crystal, space group, case, method, remark, result
Pd2Ni2AgIn5, P3m1, "neutral indium vacancy (V(In)) (site 4 of 5), 30-atom cell, from the pure elements", r²SCAN, -, E_f 2.04 eV
CaMgAgInSe4, I-4, -, PBEsol+D3, doubtful: it includes the strain energy of another functional's geometry, mixing energy relative to Mg2AgInSe4 and Ca2AgInSe4 in the I-42m structure -2.166 meV per atom
ordered Hg0.25Zn0.75Se, P3m1, "(11-20) face, 6.1 Å film", HSE06, -, electron affinity (EA) 3.69 eV
La4AgZn3, P4/mmm, -, MVS, -, density of states within about 0.4 eV of the Fermi energy 0.941 states/eV per atom
ordered BaIn2.5AlGa0.5, P-4m2, -, PBEsol, -, formation energy -0.37 eV atom⁻¹
V2Se, P4/nmm, -, rev-vdW-DF2, -, density of states within about 0.4 eV of the Fermi energy 0.793 states/eV per atom
Au5Cu3, P4/mmm, "(110) face, 8.0 Å film", PBEsol, -, electron work function 5.07 eV
Ni3Cu, C2/m, -, HSE06, -, net magnetic moment μ 0.53 μB per atom
Pd5Ag7, C2/m, -, PBEsol, -, formation energy -0.04 eV atom⁻¹
ordered Mg0.2Cd0.4Zn0.4Se, R3m, -, r²SCAN+D3(BJ)-ATM, -, effective mass of electrons 0.13 m_0
SiAsS, -, "neutral arsenic-on-sulfur antisite (As(S)) in a sheet, 36-atom cell", r²SCAN, -, electron affinity (EA) 4.90 eV
TaCo2Ni, P4/mmm, "neutral nickel vacancy (V(Ni)), 32-atom cell", r²SCAN, -, mean outward displacement of first-shell atoms from the defect site -0.018 Å; maximum host-atom displacement 0.076 Å
Rb2CaBr4, C2/m, "sulfur replacing bromine (S(Br)) (next to 2 Ca), 1 in 20", r²SCAN+D3(BJ)-ATM, doubtful: it includes the strain energy of another functional's geometry, substitutional energy 2.71 eV
Mg4Rh2AuCu, R-3m, "neutral Cu vacancy, 32-atom cell, from the pure elements", r²SCAN, -, E_f 0.50 eV
GaAl2N3, P4/nmm, "neutral aluminum-on-gallium antisite (Al(Ga)), 48-atom cell", r²SCAN, -, mean outward displacement of first-shell atoms from the defect site -0.035 Å; maximum host-atom displacement 0.049 Å
Sn3Ge3Si8, R3m, "As substituting for Ge (site 3 of 3), 1 in 9", HSE06, doubtful: it includes the strain energy of another functional's geometry, substitutional energy 0.67 eV
TaNbAgS4, -, "neutral tantalum vacancy (V(Ta)) in a sheet, 28-atom cell", PBEsol, -, density of states within about 0.4 eV of the Fermi energy 0.416 states/eV per atom
MgCdZnTe3, Cm, -, mBEEF, doubtful: it includes the strain energy of another functional's geometry, formation energy -0.69 eV atom⁻¹
KVF2Cl2, P4/mmm, -, PBEsol, -, density of states within about 0.4 eV of the Fermi energy 0.420 states/eV per atom; spin polarization ratio near the Fermi energy 99.99 %; max. atomic spin moment m_s 1.473 μB
ordered Ta0.2Nb0.8N, Cm, -, r²SCAN+rVV10, doubtful: it includes the strain energy of another functional's geometry, formation energy -1.46 eV atom⁻¹
BeCd2SeTe2, Imm2, "(010) surface, 8.5 Å film", HSEsol, -, calculated band gap 1.96 eV
GaAl2C, P6_3/mmc, -, PBEsol, -, formation energy -0.04 eV atom⁻¹
U2Pt2In, P4/mbm, "(100) face, 3.8 Å film", PBEsol+D3(BJ)-ATM, not the ground state, density of states within about 0.2 eV of the Fermi energy 2.700 states/eV per atom; spin polarization ratio near the Fermi energy 60.07 %; max. atomic spin moment m_s 2.091 μB
Pt4SSe7, P3m1, "neutral Li interstitial, 36-atom cell", r²SCAN+D3(BJ), -, density of states within about 0.4 eV of the Fermi energy 0.280 states/eV per atom